First-principles data

compound  system  theory  remark  lattice constant along the armchair axis [Å]  lattice constant along the zigzag axis [Å]  thickness between its outer atomic planes [Å]  polar displacement of the metals along the armchair axis [Å]  2D stress along the armchair axis (positive if tensile) [N/m]  2D stress along the zigzag axis (positive if tensile) [N/m]
an SnS-type monolayer of SnTe  at -4% biaxial strain, relaxed from a polar start  r2SCAN+rVV10  not checked against measurements; it has no polar well  4.421  4.321  3.20  0.001  -2.78  -3.34